First-principles data

We ran r2SCAN on SrPtGa (space group Pnma) and found that its mean interband ε″ (800–2500 nm) is 30.
When CrRu4Ga3 (space group I4/mmm) is calculated with r2SCAN, the mean interband ε″ (800–2500 nm) is 28.
When Zr4CuInN2 (space group P-6m2) is calculated with r2SCAN, the mean interband ε″ (800–2500 nm) is 34.
We ran r2SCAN on CoAl2Si2 (space group C2/m) and found that its mean interband ε″ (800–2500 nm) is 26.
When Ti3CrCo2 (space group P4/mmm) is calculated with r2SCAN, the mean interband ε″ (800–2500 nm) is 30.
When YNi6Ge4 (space group P-6m2) is calculated with r2SCAN, the mean interband ε″ (800–2500 nm) is 35.
We ran r2SCAN on Zr4Au3 (space group I4/mmm) and found that its mean interband ε″ (800–2500 nm) is 31.
We ran r2SCAN on Pd9InBi2 (space group P4/mmm) and found that its mean interband ε″ (800–2500 nm) is 42.
When UNiGa (space group P-62m) is calculated with r2SCAN, the mean interband ε″ (800–2500 nm) is 41.
We ran r2SCAN on La3RhSn5 (space group P-62m) and found that its mean interband ε″ (800–2500 nm) is 31.
When V4Mn5Ru (space group P4/mmm) is calculated with r2SCAN, the mean interband ε″ (800–2500 nm) is 28.
When Sr7Sb3N2 (space group I4/mmm) is calculated with r2SCAN+rVV10, the mean interband ε″ (800–2500 nm) is 4.1.